{"compound": "CAN-structured AlPO4 molecular sieve under 3 bar at 440 K", "system": "10% SF6/N2 feed, P_des = 0.02 bar", "method": "VASP (PBE-TS)", "cyclic working capacity [mmol/g]": 0.341, "share released [%]": 35.3}
{"compound": "NaCa4HO4", "space_group": "I4/m", "method": "r2SCAN+rVV10", "total magnetic moment per atom [Bohr magnetons per atom]": 0.00}
{"compound": "Ho2NiPd2Sb2", "space_group": "P-4m2", "method": "DFT (PBEsol)", "enthalpy of formation [eV atom⁻¹]": -0.88}
{"compound": "Ge with 10% Si, doped with 10^20.25 cm⁻³ Ga, grown at 900 °C", "method": "VASP (PBEsol)", "log₁₀ of the hole density in cm⁻³": 20.25}
{"compound": "TiCoGa5", "space_group": "P4/nmm", "method": "r2SCAN meta-GGA", "remark": "the magnetic order is undecided", "total magnetic moment per atom [Bohr magnetons per atom]": 0.00}
{"compound": "ScZrS3", "space_group": "P3m1", "method": "r2SCAN meta-GGA", "density [g/cc]": 3.55, "energy relative to competing phases [meV per atom]": 132, "cohesive energy [eV atom⁻¹]": 5.62, "N(EF) [per eV per atom]": 0.41}
{"compound": "CsOs2P2", "space_group": "I4/mmm", "method": "DFT (PBE)", "density [g/cc]": 8.24, "cohesive energy [eV atom⁻¹]": 5.27, "N(EF) [per eV per atom]": 0.52}
{"compound": "Si: silicon with 3 B and 1 Ga added, and 3 Si removed, structure 5e6140", "method": "Our DFT code (PBEsol)", "net change in energy since the start [eV]": 0.14}
{"compound": "Ac2Ru2Sn4H", "space_group": "Pm", "system": "non-spin-polarized", "method": "r2SCAN meta-GGA", "density [g/cc]": 8.65, "cohesive energy [eV atom⁻¹]": 4.31, "N(EF) [per eV per atom]": 0.415}
{"compound": "MgPt2Au", "space_group": "P4/nmm", "system": "(103) surface", "method": "r2SCAN meta-GGA", "E_vac − EF [eV]": 4.81}
{"compound": "Sr2PdAs2", "space_group": "Immm", "method": "r2SCAN meta-GGA", "volume per atom [Å³/atom]": 25.0}
{"compound": "Tl2MgCl4", "space_group": "I4/mmm", "method": "a fit to the RPA's screening (on r2SCAN's bands)", "inverse screening length [Å⁻¹]": 1.21}